crystal	case	theory	remark	highest occupied level relative to that of the polar Pca2_1 phase, aligned at the anions [eV]	CBM relative to the polar Pca21 phase's CBM, anion-aligned [eV]
antipolar Hf₀.₅Zr₀.₅O₂ (orthorhombic, Pbca, No. 61) with site occupancies of 6.25% V (cation) and 3.12% N (anion)	no applied stress, one SQS realization with cell contents Hf₁₅Zr₁₅V₂O₆₂N₂	HSE06 on r2SCAN+rVV10 geometries	not checked against measurements	-0.15	-0.03